Simulation summary

Formula & Space group & System & Theory & Remark & Result \\
\hline
tetragonal Cu$_9$NiPt$_2$ & P4/mmm & [001]–[100] shear strain: +3.6% & WC & doubtful & density of electronic states g(E) within roughly 0.4 eV on either side of the Fermi level 0.475 states/eV per atom \\
tetragonal ordered Mg$_{0.75}$Zn$_{0.25}$O & P4/mmm & uniaxial ε_[001] = -4.5%, ε$_⊥$ = 0 & HSE06@PBE & - & calculated lowest direct bandgap 6.163 eV \\
ordered AlSe$_{0.5}$S$_{0.5}$ & - & nanosheet & r2SCAN+D3(BJ) & - & conduction band minimum below the vacuum level 3.9 eV \\
NaCl-type TmSb & - & - & DFT-LDA & - & magnetization M 0.8 μB per atom \\